crystal  space group  case  method  remark  top optical phonon [cm-1]
tetragonal As1 F1 Sr2  P4/mmm  -2% biaxial strain in the (001) plane  DFT (PBEsol)  without LO-TO splitting  281